compound; system; method; remark; result
the reaction C2H5* → CH3CH* + H* on Al-terminated NiAl(100); -; rev-vdW-DF2; not checked against measurements; reaction energy with each species adsorbed separately -0.15 eV
the reaction SiBr* + H* → HBr* + Si* on Si/Ti-terminated C54-TiSi2(131) (axes a < b < c); -; optB88-vdW//rev-vdW-DF2; not checked against measurements; reaction energy with each species adsorbed separately 0.32 eV
reaction Ni(CH3C(O)CHC(CH2)O)* → Ni* + CH3C(O)CHC(CH2)O* on Ni/Si-terminated NiSi(010) (axes b < a < c); -; RPBE//rev-vdW-DF2; this method puts whole depositions too far uphill; reaction energy with each species adsorbed separately -0.81 eV
Hf(NH)F4* → Hf(NH)F3* + F* on Hf/N-terminated HfN(100); -; rev-vdW-DF2; this method puts whole depositions too far uphill; reaction energy with each species adsorbed separately 0.44 eV
amorphous GeSe2 network; reaction Ge-Se + H2O → Ge-OH + H-Se of one molecule with one Ge-Se bond, at one 2.41 Å bond picked for a low transition state, with the attacked Ge bonded to 4 Se, and the leaving Se to 2 Ge at an angle of 108° to the bond; rev-vdW-DF2 on r2SCAN+rVV10 geometries; "the same calculation in r2SCAN+rVV10 missed its lab check on reaction energies; a learned potential made the glass"; reaction energy relative to the gas-phase molecule and the pristine glass (negative = exothermic) -0.05 eV
the reaction AlH3Br* → AlH2Br* + H* on Al-terminated D023-ZrAl3(110); -; rev-vdW-DF2; this method puts whole depositions too far uphill; reaction energy with each species adsorbed separately -0.27 eV
HfF3(ads) → HfF2(ads) + F(ads) on HfSi(210) (Si termination, b < c < a setting); -; r2SCAN+rVV10//rev-vdW-DF2; this method puts whole depositions too far uphill; reaction energy with each species adsorbed separately 0.85 eV
surface reaction N2O_ads → N2_ads + O_ads on Ir(111) with 9.7 × 10¹⁴ cm⁻² of preadsorbed O; 1.03 nm² cell; RPBE//rev-vdW-DF2; "not checked against measurements; the search may have missed a lower arrangement of the layer"; reaction energy with each species adsorbed separately -0.69 eV
H-covered 4H-SiC(0001); "reaction SiH4(g) + H* → SiH3* + H2(g) (exchange with a surface group; the molecule's Si atom gives one of its own H atoms to the leaving group, and takes the surface's) at a surface Si atom, 0.98 nm² cell"; HSE06-D3(BJ)//r2SCAN+rVV10; not checked against measurements; reaction energy for the lowest-energy site found, between separated reactants and separated products 0.00 eV
BPSG (Si28B6P4O75 model, Si:B:P = 14:3:2); reaction Si-O + HCl → Si-Cl + H-O of one molecule with one Si-O bond, lowest found in a search over such bonds; PBE0-D3(BJ) on r2SCAN+rVV10 geometries; "the same calculation in r2SCAN+rVV10 missed its lab check on reaction energies; the glass is a bond-switching model"; reaction energy relative to the gas-phase molecule and the pristine glass (negative = exothermic) -0.27 eV
surface reaction CH3CH2I_ads → C2H5_ads + I_ads on Mo(110) with 5.3 × 10¹⁴ cm⁻² of preadsorbed I; 1.12 nm² cell; r2SCAN+rVV10//rev-vdW-DF2; "not checked against measurements; the layer rearranges into a higher form than its reference, and a lower one may exist"; reaction energy with each species adsorbed separately -1.13 eV
reaction H2O* + O* → 2 OH* on Al/Cu-terminated η2-CuAl(001) (axes b < c < a); -; RPBE//rev-vdW-DF2; not checked against measurements; reaction energy with each species adsorbed separately -0.78 eV
the reaction SiH2I2* → SiH2I* + I* on Ru/Si-terminated CsCl-type RuSi(110) precovered with 7.2 Cl per nm²; 0.97 nm² cell; rev-vdW-DF2; "not checked against measurements; the layer rearranges into a higher form than its reference, and a lower one may exist; an adsorbed state may be short-lived; the surface itself rearranges"; reaction energy with each species adsorbed separately -0.55 eV
the reaction Al(CH3)2ClI* → Al(CH3)2I* + Cl* on Al/Cu-terminated θ-CuAl2(101); -; RPBE//rev-vdW-DF2; "this method puts whole depositions too far uphill; an adsorbate has partly split"; reaction energy with each species adsorbed separately -0.09 eV
Ge(001) 2×1 surface without co-adsorbates; "reaction SiH2Cl* → SiHCl* + H* (decomposition of an adsorbed fragment; the group's H moves to a surface Ge atom that is two bonds from its site, and its Si atom bonds to a surface Ge atom that is two bonds from its site) at the two atoms of one dimer (Ge-SiH2Cl and Sn-Cl), 2.56 nm² cell"; RPBE//r2SCAN+rVV10; "not checked against measurements; a state with two lone dangling bonds may have a lower, spin-polarized form; the reference surface relaxed to a lower form"; net energy change on reaction, ΔE 0.52 eV
Ge(110), with one H on each top Ge atom; etch step (*Ge)(*GeH)2Ge• + PF5(g) → (*Ge)(*GeH)2GeF + PF4(g) (the dangling bond taking F from PF5), 1.36 nm² cell; HSE06-D3(BJ)//r2SCAN+rVV10; not checked against measurements; "reaction energy from separated reactants to separated products 0.72 eV; energy of the adsorbed products relative to the separated reactants 0.37 eV; E_des of the gaseous product 0.35 eV"
reaction Al(Cp)* → Al* + (Cp)* on Al-terminated Ni2Al3(10-11); -; RPBE//rev-vdW-DF2; this method puts whole depositions too far uphill; reaction energy with each species adsorbed separately -0.25 eV
bare monoclinic HfO2(-111); reaction ZrCp(NMe2)3 → Zr(C5H5)(NMe2)2* + NMe2* (dissociative adsorption), 1.31 nm² cell; RPBE//r2SCAN+rVV10; not checked against measurements; reaction energy from separated reactants to product 0.51 eV
OH-terminated SiO2(101) (α-cristobalite, single silanols, 4.9 OH nm⁻²); etch step (*O)SiF2(CH3) + HF(g) + NH3(g) → *OH + NH3(g) + SiF3(CH3)(g) (HF breaking the last Si-O back bond, with NH3 as the proton's relay), 1.63 nm² cell; RPBE//r2SCAN+rVV10; not checked against measurements; "reaction energy from separated reactants to separated products -0.33 eV; net energy change from separated reactants to separated products at the best site located -0.34 eV; energy of the adsorbed products relative to the separated reactants -0.61 eV; ΔE for desorbing both volatile reaction products 0.28 eV"
amorphous SiBCN with 8 at.% H (Si28B24N54C8H10 model); reaction Si-N + CH3OH → Si-OCH3 + H-N of one molecule with one Si-N bond, at one 1.78 Å bond picked as typical, with the attacked Si bonded to 4 N, and the leaving N to 3 Si at angles of 111° and 122° to the bond; r2SCAN on r2SCAN+rVV10 geometries; "the same calculation in r2SCAN+rVV10 missed its lab check on reaction energies; the glass is a bond-switching model; this glass's gap and easiest reactions may be those of defects"; reaction energy relative to the gas-phase molecule and the pristine glass (negative = exothermic) 0.88 eV
Si(100)-(2×1):I with one I per dimer atom; etch step (*Si)2(*SiI)SiI + F2(g) → (*Si)2SiIF + *SiIF (F2 breaking the Si-Si dimer bond), 1.18 nm² cell; HSE06-D3(BJ)//r2SCAN+rVV10; "not checked against measurements; a ligand bridges two atoms, which the equation doesn't show; includes the strain of a crowded layer"; product energy relative to the separated reactants -5.85 eV
silicon oxycarbide (amorphous, 9 at% C, 0 at% H, model formula Si42C10O64); reaction Si-O + CH3OH → Si-OCH3 + H-O of one molecule with one Si-O bond, at one 1.68 Å bond picked for a low product, with the attacked Si bonded to 3 O and 1 C, and the leaving O to 2 Si at an angle of 125° to the bond; PBE0-D3(BJ) on r2SCAN+rVV10 geometries; "the same calculation in r2SCAN+rVV10 missed its lab check on reaction energies; the glass is a bond-switching model"; reaction energy relative to the gas-phase molecule and the pristine glass (negative = exothermic) -1.84 eV
elementary step CH2* + O* → CH* + OH* on Rh(100); -; r2SCAN+rVV10//rev-vdW-DF2; not checked against measurements; reaction energy with each species adsorbed separately -0.79 eV
amorphous TeO2 network; reaction Te-O + NH3 → Te-NH2 + H-O of one molecule with one Te-O bond, at one 1.99 Å bond picked as typical, with the attacked Te bonded to 4 O, and the leaving O to 2 Te at an angle of 123° to the bond; r2SCAN+rVV10; "this method missed its lab check on reaction energies; a learned potential made the glass; other bonds change too; the attacked bond doesn't fully break"; reaction energy relative to the gas-phase molecule and the pristine glass (negative = exothermic) 0.70 eV
the reaction SiF* + H* → HF* + Si* on Pt(111); -; r2SCAN+rVV10//rev-vdW-DF2; not checked against measurements; reaction energy with each species adsorbed separately 2.29 eV
bromine loss from adsorbed MoBr3 (MoBr3* → MoBr2* + Br*) on the Mo/Si-terminated (110) slab of tetragonal MoSi2; -; r2SCAN+rVV10//rev-vdW-DF2; this method puts whole depositions too far uphill; reaction energy with each species adsorbed separately 0.09 eV
cleavage of chlorine from surface-bound MoCl2, with MoCl and Cl both staying adsorbed, on Mo5Si3(110) terminated by silicon; -; RPBE//rev-vdW-DF2; this method puts whole depositions too far uphill; reaction energy with each species adsorbed separately -0.13 eV
bare tetragonal W2N(001), of the β-Mo2N type; etch step CCl4(g) → C (on 5 W) + 4 Cl (each on 2 W) (CCl4 breaking its C-Cl bond), 1.46 nm² cell; RPBE//r2SCAN+rVV10; "not checked against measurements; its electronic state is in doubt; the surface is metastable, as it has a lower form"; reaction energy relative to the separated reactants -8.52 eV
clean (2×2)-reconstructed AlN(000-1) with aluminum adatoms; "reaction GaCl3(g) → GaCl2* + Cl* (dissociative adsorption; GaCl2 goes to the N rest atom and Cl to the Al adatom) at an adatom and the nearest rest atom (bare Al and bare N), 1.00 nm² cell"; r2SCAN+rVV10; "not checked against measurements; other bonds change too"; reaction energy from separated reactants to product -4.85 eV
reaction Si3H8* → SiH3SiH2* + SiH3* on Si-terminated Mo3Si(110) whose surface already holds 3.0 CO per nm²; 1.35 nm² cell; rev-vdW-DF2; "not checked against measurements; it may split as it lands; an adsorbate has partly split"; reaction energy with each species adsorbed separately -1.06 eV
amorphous InGaZnO4 network; reaction Ga-O + HBr → Ga-Br + H-O of one molecule with one Ga-O bond, at one 2 Å bond picked for a low transition state, with the attacked Ga bonded to 5 O, and the leaving O to 2 Ga and 2 In at angles of 93°, 100° and 121° to the bond; r2SCAN+rVV10; "this method missed its lab check on reaction energies; a learned potential made the glass; other bonds change too; the search is unsure in glasses with a metal; the molecule falls apart with no barrier; the attacked bond doesn't fully break; includes a lasting rearrangement of the glass"; reaction energy relative to the gas-phase molecule and the pristine glass (negative = exothermic) -0.67 eV
fluorinated α-Al2O3(0001) with 15.3 F/nm²; ligand transfer F* + Si(CH3)3(OCH3) → OCH3* + SiF(CH3)3, which hands OCH3 to a top Al atom (originally bonded to 3 O and 3 F), 1.37 nm² cell; ωB97M-V//r2SCAN+rVV10; "not checked against measurements; a surface atom is also pulled from its site; the product has a lower form"; "reaction energy from the separated reactants to the separated products 2.44 eV; energy change on desorption of the gaseous product 1.16 eV"